Compound  Symmetry  Case  Theory  Temperature of the first symmetry change of the time-averaged structure in molecular dynamics with a universal interatomic potential [K]
CuGe<sub>64</sub>  R-3m  temperature: 1200  PET-MAD, by heating in classical dynamics  262